crystal  system  method  remark  bond length O-Si [Å]  bond length O-Mo (to the adsorbate) [Å]
α-cristobalite SiO2(101) with 4.9 Q³ silanols/nm²  surface O atom (bonded to Si, and to Mo of the adsorbate; 0.1 Å above the adsorbate-free surface's top heavy atom) beside the adsorbed product of the step O-MoOCl3* + H2O → O-MoCl3(OH)2* (earlier: MoOCl4 binds at O-H and loses Cl as HCl), adsorbed at a surface density of 0.61 × 10¹⁴ per cm²  r²SCAN+rVV10  the product may have lower forms  1.64  1.84